Calculated properties

Formula; Symmetry; System; Functional; Remark; Result; lab value
SrCaPd2Al4Si2; No. 5; -1.2% (100) biaxial strain; HSE06; -; "N(E) within ~0.2 eV of E_F 0.219 states/eV per atom; avg. in-plane stress (+ = tension) -1.997 GPa"; -
Pd3Co4Ni; No. 6; -; r²SCAN; -; "N(E) within ~0.2 eV of E_F 0.811 states/eV per atom; spin polarization around the Fermi energy -68.68 %; largest local spin magnetic moment μ_spin 2.091 μB"; -
C12H14N4O6Cd; No. 2; -; r²SCAN+D3(BJ); -; formation energy from the elements -0.4 eV per atom; -
V3B2; No. 127; (001)-plane biaxial strain: +1.6%, cell clamped out of plane; vdW-DF-cx; -; N(E) within ~0.2 eV of E_F 0.404 states/eV per atom; -
TaNb2WSe8; Imm2; -; PET-OMAD-S (machine-learned potential); doubtful: it includes the strain energy of another functional's geometry; formation energy from the elements -0.8 eV per atom; -
C7H7NO3S; No. 2; under 4 GPa; rVV10; without LO-TO splitting; top zone-centre optical mode 3200 cm-1; -
In4NP3; P3m1; -; PET-OMat-S (machine-learned potential); -; incompressibility 65 GPa; -
CaLaSe2; No. 123; -; PET-MAD-S 1.6 (machine-learned potential); -; "elastic modulus C44 21.99 GPa; Hill-averaged Poisson ratio 0.276; v_L (polycrystal) 4.655 km/s; S-wave velocity of the polycrystalline material 2.591 km/s; Debye temperature Θ_D from the average sound velocity 285.0 K"; -
Ca3Hg2As4; No. 12; cell parameters taken from Ca3Zn2As4; PBEsol; -; Debye temperature Θ_D from the average sound velocity 264.1 K; -
Cs2Sr2PAs; No. 99; -; HSE06; -; computed band-gap energy 1.7 eV; -
Ge4SOTe2; No. 42; -; revTPSS; doubtful: it includes the strain energy of another functional's geometry; formation energy from the elements -0.2 eV per atom; -
BaLiSeF; No. 129; -; HSE06; -; computed band-gap energy 4.1 eV; -
RbBe4As3; No. 123; cell parameters taken from CsBe4As3; LDA; -; "elastic modulus C33 66.30 GPa; elastic modulus C44 23.43 GPa; Hill-averaged Poisson ratio 0.212; v_L (polycrystal) 4.564 km/s; S-wave velocity of the polycrystalline material 2.760 km/s; Debye temperature Θ_D from the average sound velocity 348.3 K"; -
ZrPd3; No. 221; cell parameters taken from YPd3; r²SCAN; doubtful: differences from other cells or methods may come from unequal k-meshes, smearings or other settings; incompressibility 129 GPa; -
Ba2Cu2HfS5; No. 12; -; r²SCAN; -; "length of lattice vector a 13.67 Å; cell length b 3.940 Å; unit-cell parameter c 9.187 Å; D_calc 5.533 g/cm3; average distance from each atom to its closest neighbor 2.483 Å; conventional-cell β 116.1 degrees"; -
Ga2SiSe; No. 122; [100], [001] shear strain component = +3%; HSE06; -; computed band-gap energy 1.6 eV; -
CTe2; No. 72; initial structure: C2/c; MS-PBEl; doubtful: it includes the strain energy of another functional's geometry; ΔE relative to Ibam -0.510 meV atom⁻¹; -
L12 Pt3In; -; -0.8% [110] uniaxial strain; r²SCAN; -; "D_calc 17.95 g/cm3; average distance from each atom to its closest neighbor 2.819 Å; shortest Pt nearest-neighbour distance 2.819 Å; distance from platinum to the furthest atom in its first coordination sphere 2.846 Å; mean transverse normal strain 0.278 %"; unstrained Pt3In (yixunite, Pm-3m): density = 18.33 g/cm³ (given as specific gravity)
MoPt3; R-3m; -; HSE06; -; "elastic modulus C13 162.4 GPa; elastic modulus C33 464.6 GPa; elastic modulus C44 69.17 GPa; Hill-averaged Poisson ratio 0.373; v_L (polycrystal) 4.519 km/s; S-wave velocity of the polycrystalline material 2.035 km/s"; -
HfSnPtSe6; No. 146; under 1 GPa; TM; -; computed band-gap energy 0.8 eV; -
Mg2SnSiN4; No. 82; -4.5% (001) biaxial strain; r²SCAN; -; strain component in the direction normal to (001) 5.449 %; -
In5AlN6; Pm; -; BEEF-vdW; -; average volume per atom 15 Å³ per atom; -
In4Al3P5As2; R3m; -; PBEsol; -; computed direct gap E_g,dir 0.843 eV; -
ZrTl6; No. 225; -; LDA; -; incompressibility 59 GPa; -
KTlI2; No. 166; under 2 GPa; r²SCAN; -; average volume per atom 40 Å³ per atom; -
ScVTa2O8; No. 3; +1.5% (001) biaxial strain; PBEsol+DMFT; -; "largest screened d-shell local moment in the paramagnetic phase 1.952 μB; largest instantaneous d-shell magnetic moment 2.142 μB"; -
CoNi5; No. 12; -1% (001) biaxial strain; MEAM (force field); -; average volume per atom 11 Å³ per atom; -
LaRhPtSi2; No. 129; -; r²SCAN; -; average volume per atom 18 Å³ per atom; -
infinite-layer CaFeO2; No. 123; -; HSE06; -; "N(E) within ~0.2 eV of E_F 0.021 states/eV per atom; spin polarization around the Fermi energy 20.49 %; largest local spin magnetic moment μ_spin 3.648 μB"; -
wurtzite MgS; No. 186; starting prototype: wurtzite; LDA; doubtful: it includes the strain energy of another functional's geometry; ΔE relative to P63mc -7.87 meV atom⁻¹; -
KB2AsO6; No. 148; -; r²SCAN; -; "elastic modulus C33 71.29 GPa; elastic modulus C44 23.76 GPa; Hill-averaged Poisson ratio 0.241; v_L (polycrystal) 6.519 km/s; S-wave velocity of the polycrystalline material 3.810 km/s; Debye temperature Θ_D from the average sound velocity 557.7 K"; -
Mg3Zn4Te7; No. 8; -; r²SCAN; -; formation energy from the elements -0.8 eV per atom; -